- F diffusion along the Σ5 (210)[001] symmetric tilt grain boundary in fcc Ir: RPBE (remark: the same calculation in r2SCAN missed its lab check) relative energy of substitutional F, referenced to the most stable F state there 0.00 eV, excess energy of the F_Ir–V_Ir defect complex over the most favorable F state there 0.31 eV, energy of the F interstitial relative to the lowest-energy F configuration there 0.34 eV
- F diffusion along the coincident-site Ru(0001)/TiN(111) heterointerface (Ti-terminated TiN), matched at 16:13 surface cells, rotated by 13.9°, TiN strained by 0.3% and 0.3%: RPBE (remark: the same calculation in r2SCAN missed its lab check; an idealized interface) relative energy of substitutional F, referenced to the most stable F state there 0.62 eV, excess energy of the F_Ru–V_Ru defect complex over the most favorable F state there 1.05 eV, energy of the F interstitial relative to the lowest-energy F configuration there 0.00 eV